With hybrid DFT (HSE06), we obtain for Cl_{O}-Sc_{Zr} in monoclinic zirconia [P2_1/c, monoclinic] (remark: the host may rearrange around Cl_O(+3)) a binding energy (positive if they attract) (Cl_O(+3) + Sc_Zr(-1) → Cl_O–Sc_Zr(+2)) of 1.36 eV.
Calculations on Ca_{Y} in Gd2S3-type yttrium oxide (site 4c at 0.18 0.25 0.2) with r2SCAN with HSE06 band edges yield an emission width at 300 K (electron capture at charge 0) of 0.74 eV.
Calculations on a random alloy of Rh0.75Pt0.25 [Fm-3m, cubic] with DFT (r2SCAN) yield a formation energy of -0.02 eV/atom.
With r2SCAN with HSE06 band edges, we obtain for Li_{Sr} in strontium magnesium fluoride [Cmc2_1, orthorhombic] (in the growth that favours it most) (remark: further charges may be stable) a formation energy with Fermi level at valence band top (charge +1) of 1.26 eV, a formation energy with Fermi level at valence band top (charge 0) of 0.98 eV and a formation energy with Fermi level at valence band top (charge -1) of 3.68 eV.
With DFT (r2SCAN), we obtain for the (11-22) surface of CaTiTeO6 [P312] (ending in O over 2 O, from the bulk band edges) an ionization potential of 7.84 eV.
With hybrid DFT (HSE06), we obtain for the (001) surface of WSiO5 [C2/c] (ending in half a plane of SiO over O, from the bulk band edges) an electron affinity of 5.98 eV.
Calculations on Ga_{Ge} in α-cristobalite germanium dioxide (in the growth that favours it most) with r2SCAN with HSE06 band edges yield a formation energy with Fermi level in mid gap of 1.76 eV.
With DFT (r2SCAN), we obtain for MnNb3O6 [C2/m, monoclinic] a magnetic moment of 0.00 μB/atom.
Calculations on H_{i} in Be2Sn2As3P [C2, monoclinic] with hybrid DFT (HSE06) yield a transition level above valence band (+1/-1) of 0.92 eV and a transition level below conduction band (+1/-1) of 0.44 eV.
Calculations on Ca_{Ag} in CaLaAgTe3 [P2_1/m, monoclinic] (in the growth that favours it most) with r2SCAN+rVV10 with HSE06 band edges yield a formation energy with Fermi level at valence band top (charge +1) of 1.24 eV and a formation energy with Fermi level at valence band top (charge 0) of 2.47 eV.
With r2SCAN+rVV10, we obtain for antimony trioxide [C2/m, monoclinic] a theoretical layer band gap of 3.75 eV, a theoretical layer least direct gap of 4.42 eV and a theoretical layer band gap with spin-orbit coupling of 3.74 eV.
With r2SCAN+rVV10 with HSE06 band edges, we obtain for V_{Si} in olivine-type Ca2SiSe4 (in the growth that favours it most) (remark: further charges may be stable) a formation energy with Fermi level in mid gap of 2.81 eV.